With HSE06 hybrid DFT, we obtain for Sm2Se2S in Pnma (remark: 4f levels left out) a calculated band gap of 1.07 eV.